formula; system; theory; remark; intensity-weighted average harmonic wavenumber [cm^-1]
amorphous SiO2 with 4.1 OH per nm²; "band of the O-C stretch of CH3 bonded to O (mixed with the Si-O stretch of O bonded to C and Si; 3 modes per cell) at the reacting site after the step O-H* + Si(nPr)(OMe)3 → O-Si(OMe)3* + C3H8, 1.5 nm² cell"; PBEsol; "such values missed their lab check in r2SCAN+rVV10; one small patch, and a learned potential made the glass; the product may have lower forms"; 1085